DFT results

zinc blende Al0.83Sc0.17N with La on 16.7% of the cation sites, stress-free, one quasi-random Al32Sc8La8N48 cell / GGA-PBEsol (remark: not checked against measurements) / total energy difference with respect to the wurtzite phase 67.7 meV per formula unit
α-quartz O<sub>2</sub>Si, Ir dopant on a Si site (Ir<sub>Si</sub>), spin-polarized, total moment 2 μB at charge state -1 and 1 μB at charge state -2 / r²SCAN (remark: such barriers missed their lab check, and real ones can be far lower) / classical e⁻ capture barrier (CCD curve crossing, q<sub>initial</sub> = -1) 0.01 eV / activation barrier for capture of an electron at charge -1, Marcus model 0.00 eV
aqueous reaction CH3COOH + Si(OH)3(OB(OH)2) → B(OH)2(OC(O)(CH3)) + Si(OH)4, solutes in molecular (undissociated) form, 1 M in pure water, implicit solvation only / ωB97M-V/C-PCM//B3LYP-D4 (remark: checked against only a few measurements) / ΔG<sub>rxn</sub> at 25 °C 19.8 kJ mol⁻¹
8-formula-unit SrTiO<sub>3</sub> perovskite supercell with 1 Al substituted for Ti and 1 F for O, minimum-energy configuration among those examined, symmetry P1, at zero applied stress / r2SCAN+rVV10 (remark: not checked against measurements; its symmetry isn't settled) / mean strontium–ligand distance 2.738 Å / shortest Sr bond length 2.624 Å / effective number of nearest neighbors around Sr 11.8 / largest strontium shift from the ideal position 0.09 Å / mean titanium–ligand distance 1.943 Å / shortest Ti bond length 1.807 Å
cobalt–xenon neutral-atom pair in isolation, lowest electronic state found, relative to the separated-atom limit / scalar-relativistic CCSD(T) (remark: not checked against measurements) / interaction potential at an internuclear distance of 1.6 Å 12.39 eV / interaction potential at an internuclear distance of 1.8 Å 5.521 eV / interaction potential at an internuclear distance of 2.2 Å 1.550 eV / interaction potential at an internuclear distance of 2.8 Å 0.708 eV
polar orthorhombic (Pca21) Hf0.5Zr0.5O2 with Y on 6.25% of the cation sites and compensating vacancies on 1.56% of the O sites, (111) film at +1% biaxial strain, one quasi-random Hf15Zr15Y2O63 cell, lowest unconstrained path found for polarization reversal in 32 formula units / HSE06 on r2SCAN+rVV10 geometries / theoretical electronic band gap (at the transition state) 5.33 eV
4H-SiC (space group P63mc), F on C's site next to P on C's site, 4H polytype, charge 0, on the C site with 4 Si at 1.89 Å, atom: F with 1 Si at 1.60 Å, part of the defect / PBEsol ΔSCF on r2SCAN geometries (remark: such values missed their lab check, which had only other elements) / F 1s core-level binding energy shift relative to substitutional F on the C site in charge state +1 -1.33 eV
surface reaction MoCl<sub>5</sub>* + Si* → MoCl<sub>4</sub>* + SiCl* on the Si-terminated Mo<sub>3</sub>Si(110) surface / RPBE//rev-vdW-DF2 (remark: a lower path, on which other bonds change too, may exist) / transition-state energy relative to the separately adsorbed reactants 0.66 eV